r2SCAN predicts that Ga7Te10 [R32, #155] (at a pressure of 6 GPa) has a hole effective mass (harmonic mean over directions) of 1.211 m₀.
PET-OMat-S (machine-learned potential) gives ferroelectric LiTaO3 [R3c, #161] (ε_[0001] = -0.8%, uniaxial) an E(ε) − E(0) of 0.426 meV/atom and a uniaxial stress (tension positive) of -1.632 GPa.
LDA gives HfTaGe2 [P4/mmm, #123] a mean atomic volume of 17.9 Å^3/atom.
r2SCAN gives HfVO4 [R-3m] (remark: doubtful: it includes the strain energy of another functional's geometry) an E_form of -3.03 eV atom⁻¹.
optB88-vdW predicts that Zr3NbN4 [I4/mmm, #139] (remark: doubtful: it includes the strain energy of another functional's geometry) has an E_form of -1.81 eV atom⁻¹.
PBEsol predicts that ScIn2AlO6 [R3, #146] (ε_[0001] = -1%, uniaxial) has a conduction-band effective mass of 0.33 m₀.
PBE predicts that LaGe [Cmcm, #63] has an average DOS within approximately ±0.4 eV of the Fermi level of 0.869 states/eV per atom.
r2SCAN gives Mn3Co2PtGe6 [Cmmm] a magnetic moment per atom of 0.49 μ_B/atom.
PET-OMat-S (machine-learned potential) gives Ti2NiCu [P21/m, #11] a G_Hill of 60.62 GPa and a modulus of elasticity (Hill average) of 158.4 GPa. As measured, Ti2NiCu (amorphous) has a Young's modulus of 93 GPa.
r2SCAN predicts that CV2 [P-3m1, #164] (+1.5% (0001) biaxial strain) has a lowest ω_opt(Γ) (< 0 if imaginary) of 208.2 1/cm.
r2SCAN gives Ga6AsSb5 [Cm, #8] (shear strain of +2.25% between the [001] and [010] directions) an avg. NN distance rNN of 2.589 angstrom, a smallest first-neighbour distance of arsenic of 2.489 angstrom and a longest center-to-vertex distance in the As coordination polyhedron of 2.543 angstrom.
LDA gives CoCdSb2S2 [Pm] (-2% biaxial strain in the (001) plane) a mean atomic volume of 19.4 Å^3/atom.